Calculated properties

## TaAg6Pt2 [Immm]
PET-OMAD-S (machine-learned potential) results
remark: doubtful: the cell and its end members may not have kept one structure
mixing energy relative to TaPt$_{8}$ and TaAg$_{8}$ in the I4/mmm structure: 37.03 meV per atom